First-principles data

With r2SCANh, we obtain for Ga₆In₇Ag₁₄SbO₂₈ (P-3) a density of 7.21 g/cm³.
Calculations on tricopper antimonide (Cu₃Sb) (P6₃/mmc) with r²SCAN yield a density of 8.90 g/cm³, an energy above competing phases of 89 meV/atom, a cohesive energy of 3.47 eV/atom and a states at Fermi level of 0.24 per eV per atom.
With r²SCAN, we obtain for strontium orthovanadate (Sr₃V₂O₈) (R-3m) a density of 4.48 g/cm³, an energy above competing phases of -90 meV/atom and a cohesive energy of 6.01 eV/atom.
Calculations on Th₂BaNa₂N₄ (R-3m) with r2SCAN+rVV10 yield a density of 7.43 g/cm³, an energy above competing phases of 60 meV/atom and a cohesive energy of 5.18 eV/atom.
Calculations on La2AuAs4 (Pm) with r²SCAN yield a density of 7.40 g/cm³, an energy above competing phases of 62 meV/atom, a cohesive energy of 4.26 eV/atom and a states at Fermi level of 0.36 per eV per atom.
Calculations on IrMnTe (F-43m) with r²SCAN yield a density of 10.66 g/cm³, an energy above competing phases of 188 meV/atom, a cohesive energy of 4.48 eV/atom and a states at Fermi level of 0.46 per eV per atom.
With r2SCAN+rVV10, we obtain for zirconium trisulfide (ZrS₃) (P2₁/m) a density of 3.72 g/cm³, an energy above competing phases of -92 meV/atom and a cohesive energy of 5.24 eV/atom. As measured, it has a density of 3.66 g/cm³ (monoclinic, 298 K).
With r2SCAN+U, we obtain for Mn₄Y₈Ba₅O₂₁ (I4/m) a density of 5.86 g/cm³ and an energy above competing phases of -1 meV/atom.
Calculations on MnZr₂Sb₃ (P-4m2) with r²SCAN yield a density of 7.25 g/cm³, an energy above competing phases of 87 meV/atom, a cohesive energy of 4.24 eV/atom and a states at Fermi level of 0.51 per eV per atom.
Calculations on BeCu₂SiTe₄ (Pmn2₁) with r2SCAN+rVV10 yield a density of 5.66 g/cm³, an energy above competing phases of 27 meV/atom and a cohesive energy of 3.55 eV/atom.
With r²SCAN, we obtain for Ni₄MnHf (F-43m) a density of 10.28 g/cm³, an energy above competing phases of 27 meV/atom, a cohesive energy of 5.11 eV/atom and a states at Fermi level of 0.81 per eV per atom.
With r²SCAN, we obtain for delta-Ni₃Ta a density of 12.36 g/cm³, an energy above competing phases of -68 meV/atom, a cohesive energy of 5.82 eV/atom and a states at Fermi level of 0.59 per eV per atom.
With r²SCAN, we obtain for KBaAgSnTe4 (I222) a density of 5.56 g/cm³, an energy above competing phases of 25 meV/atom and a cohesive energy of 3.15 eV/atom.
With r²SCAN, we obtain for TaMg₂N₃ (C2/c) a density of 6.14 g/cm³, an energy above competing phases of -203 meV/atom and a cohesive energy of 5.61 eV/atom.
With DFT-LDA, we obtain for Ni₅SiBi (Cmcm) a density of 9.65 g/cm³ and a states at Fermi level of 0.80 per eV per atom.
With r²SCAN, we obtain for Ba₂₀OTe₁₉ (P-1) a density of 4.92 g/cm³, an energy above competing phases of 35 meV/atom and a cohesive energy of 4.29 eV/atom.
Calculations on WKO₃F (P321) with r²SCAN yield a density of 5.18 g/cm³ and a cohesive energy of 5.59 eV/atom.
Calculations on CsAgSn (P4/nmm) with r2SCAN+rVV10 yield a density of 5.66 g/cm³, an energy above competing phases of 203 meV/atom, a cohesive energy of 2.56 eV/atom and a states at Fermi level of 0.80 per eV per atom.
With r2SCAN+rVV10, we obtain for Zr₂Rb₃I₇ (C2/c) a density of 4.60 g/cm³, an energy above competing phases of 36 meV/atom and a cohesive energy of 3.40 eV/atom.
With r2SCAN+U, we obtain for Mo₂HfMnMg₂Sr₂Ba₄O₁₈ (Immm) a density of 6.31 g/cm³.
Calculations on Sc2Mo6O21 (R-3) with r²SCAN yield a density of 3.55 g/cm³, an energy above competing phases of 60 meV/atom and a cohesive energy of 5.86 eV/atom.
Calculations on Be2GeSiP4 (I-4) with r2SCAN+rVV10 yield a density of 2.97 g/cm³, an energy above competing phases of 0 meV/atom and a cohesive energy of 4.25 eV/atom.
With r²SCAN, we obtain for TiMg₆O₈ (Fm-3m) a density of 3.57 g/cm³ and a cohesive energy of 5.54 eV/atom.
With r²SCAN, we obtain for Re2N (P63/mmc) a density of 18.74 g/cm³, a cohesive energy of 6.68 eV/atom and a states at Fermi level of 0.333 per eV per atom.
Calculations on TaTiCrO₆ (P4₂nm) with r2SCAN+U yield a density of 6.48 g/cm³ and an energy above competing phases of -1 meV/atom.
Calculations on Al₃Pd₂Sm (P6/mmm) with r²SCAN yield a density of 6.91 g/cm³, an energy above competing phases of -50 meV/atom and a states at Fermi level of 0.40 per eV per atom.
Calculations on Al₇Si₄As₇ (P3m1) with r²SCAN yield a density of 3.42 g/cm³, an energy above competing phases of 34 meV/atom and a cohesive energy of 4.00 eV/atom.
Calculations on TaCa₂Na₃O₆ (Fddd) with r²SCAN yield a density of 4.65 g/cm³, an energy above competing phases of -17 meV/atom and a cohesive energy of 5.47 eV/atom.
With r²SCAN, we obtain for η-Hf₃N₂ a density of 13.50 g/cm³, an energy above competing phases of -28 meV/atom, a cohesive energy of 7.34 eV/atom and a states at Fermi level of 0.25 per eV per atom.
With r²SCAN, we obtain for Sn₁₆Au₄Pd₁₁Os (P-3m1) a density of 10.18 g/cm³, an energy above competing phases of 31 meV/atom, a cohesive energy of 4.08 eV/atom and a states at Fermi level of 0.39 per eV per atom.
Calculations on CdNa₂Te₂ (Cmc2₁) with r2SCAN+rVV10 yield a density of 4.66 g/cm³, an energy above competing phases of -5 meV/atom and a cohesive energy of 2.61 eV/atom.
Calculations on PaTh₂P₄ (I-42d) with r²SCAN yield a density of 8.68 g/cm³, a cohesive energy of 6.05 eV/atom and a states at Fermi level of 0.625 per eV per atom.